{"formula": "tantalum", "sg": "Im-3m", "case": "under a constant hydrostatic pressure of 4 GPa, in tension along [111], other stresses relaxed, stress and strain counted from the hydrostatic state", "xc": "r²SCAN", "transverse strain (along [1-10], at 1% tensile strain) [%]": -0.3, "transverse strain (along [1-10], at 2.5% tensile strain) [%]": -0.8, "transverse strain (along [1-10], at 5% tensile strain) [%]": -1.6, "transverse strain (along [1-10], at 7.5% tensile strain) [%]": -2.4, "transverse strain (along [1-10], at 8.8% tensile strain) [%]": -2.9}
{"formula": "cobalt disilicide", "sg": "Fm-3m", "case": "fluorite-type structure, under a constant hydrostatic tension of 2 GPa, in tension along [100], other stresses relaxed, stress and strain counted from the hydrostatic state", "xc": "r²SCAN", "remark": "run without spin, though a magnetic state lies lower at the highest stress; past the first instability in r2SCAN", "transverse strain (perpendicular to the load and to [010], at 45% tensile strain) [%]": -9.0, "transverse strain (perpendicular to the load and to [010], at 47.5% tensile strain) [%]": -9.2, "transverse strain (perpendicular to the load and to [010], at 50% tensile strain) [%]": -9.4, "transverse strain (perpendicular to the load and to [010], at 52.5% tensile strain) [%]": -9.5, "transverse strain (perpendicular to the load and to [010], at 55% tensile strain) [%]": -9.7, "transverse strain (perpendicular to the load and to [010], at 57.5% tensile strain) [%]": -9.8}
{"formula": "aluminum nitride", "sg": "P6_3mc", "case": "wurtzite structure, under a constant hydrostatic tension of 2 GPa, in tension along [0001], other stresses relaxed, stress and strain counted from the hydrostatic state", "xc": "r²SCAN", "transverse strain (perpendicular to the load and to [2-1-10], at 15% tensile strain) [%]": -1.2, "transverse strain (perpendicular to the load and to [2-1-10], at 16.2% tensile strain) [%]": -1.1, "transverse strain (perpendicular to the load and to [2-1-10], at 17.5% tensile strain) [%]": -1.1}